Computed values

trigonal H$_{9}$LiMg$_{2}$Ni$_{3}$ (P-3m1) by hybrid DFT (HSE06) (remark: doubtful: it includes the strain energy of another functional's geometry) => energy of mixing from LiNiH3 and MgNiH3 in the Pm-3m structure -19.22 meV/atom